Simulation summary

Within PET-MAD-S 1.6 (machine-learned potential), Ba2AgCu in P4/mmm is found to have a lowest optical phonon frequency at Γ (imaginary shown as negative) of 46.17 1/cm.

V2W2CN3 in Cmmm was studied in PET-OMat-S (machine-learned potential), where its lowest optical phonon frequency at Γ (imaginary shown as negative) equals -56.07 1/cm.

Zn2PN3 in Cmc21 (+2% biaxial strain in the (010) plane) was studied in DFT (PBEsol), where its lowest optical phonon frequency at Γ (imaginary shown as negative) equals 126.6 1/cm, its mean clamped-ion dielectric constant equals 5.538 and its orientationally averaged refractive index in the long-wavelength limit equals 2.353.

antifluorite potassium telluride (uniaxial strain ε = +3% along [001]) was studied in DFT (PBEsol), where its lowest optical phonon frequency at Γ (imaginary shown as negative) equals 101.0 1/cm.

HgMg2Ge in Fm-3m was studied in BLYP, where its lowest optical phonon frequency at Γ (imaginary shown as negative) equals 65.00 1/cm.

Within DFT (PBEsol), Cs2P2SO5 in Imm2 (biaxially strained by +2% in the (001) plane, cell otherwise fixed) is found to have a lowest optical phonon frequency at Γ (imaginary shown as negative) of -57.78 1/cm, a mean clamped-ion dielectric constant of 2.384 and an orientationally averaged refractive index in the long-wavelength limit of 1.544.

Ga2Ag2SeSTe2 in C2 (biaxially strained by +1% in the (001) plane, cell otherwise fixed) was studied in HSE06 hybrid DFT, where its lowest optical phonon frequency at Γ (imaginary shown as negative) equals 28.48 1/cm.

GaBrI2 in C2/m (under 1.5 GPa pressure) was studied in r2SCAN+D3(BJ), where its lowest optical phonon frequency at Γ (imaginary shown as negative) equals 31.06 1/cm.